Calculated properties

Calculations on CuYOS (R3m) with PBEsol yield an atomic volume of 16 Å^3/atom.